{"formula": "BaPdSn3", "case": "(100) film, about 10 Å thick, with Ni for the outermost Pd", "xc": "HISS+SOC", "remark": "doubtful", "mean density of states in a window of roughly ±0.2 eV centred on E_F [states/eV per atom]": 0.371}
{"formula": "B19 RhMo(100) slab", "case": "film thickness 13.1 Å", "xc": "LDA", "mean density of states in a window of roughly ±0.2 eV centred on E_F [states/eV per atom]": 0.822}